Formula; Space group; Method; Remark; Result
CsLiGeF6; P312; HISS; without LO-TO splitting; highest phonon wavenumber at q = 0 (without LO–TO splitting) 638 1/cm
BaMgAu; P4/nmm; DFT-r2SCAN; -; E_f -0.58 eV/atom